Computed values

DFT-PBEsol predicts that the titanium chromium aluminum carbide TiCr3Al2C2 (P3m1) (uniaxial strain ∥ [11-20]: -1.2%) has a N(E) within ~0.2 eV of E_F of 0.593 states/eV per atom, a strain energy of 1.751 meV per atom and a uniaxial stress σ (positive in tension) of -4.034 GPa.

DFT-PBEsol predicts that ordered Hf0.5Zr0.5O2 (Cmmm) (ε_biax = -3% in the (001) plane, all other strains zero) (remark: without LO-TO splitting) has a highest phonon wavenumber at q = 0 (without LO–TO splitting) of 860 cm^-1.

RPBE predicts that ordered BaZr0.5Ti0.5O3 (P4/mmm) (remark: doubtful) has a m_h* (harmonic average over directions) of 1.305 mₑ.

mBJ gives the lead hafnium titanium oxide Pb3HfTi2O9 (Cmmm) (remark: doubtful) a m_h* (harmonic average over directions) of 0.597 mₑ.

DFT (LDA) predicts that HfZrCl4F4 (P2) has a frequency of the lowest Γ-point optical mode (negative values denote imaginary frequencies) of 35.71 cm^-1.

SCAN predicts that IrAgGa6 intermetallic (P-6m2) has a N(E) within ~0.2 eV of E_F of 0.362 states/eV per atom.

RPBE gives ordered WGe0.5Si1.5 (Pm) (uniaxial strain ∥ [001]: -1.5%) a N(E) within ~0.4 eV of E_F of 0.151 states/eV per atom.

DFT-HSE06 gives a two-dimensional structure of ordered In0.5Ga0.5Se (in-plane ε_xx = ε_yy = +0.75%) a theoretical electronic band gap of 2.06 eV.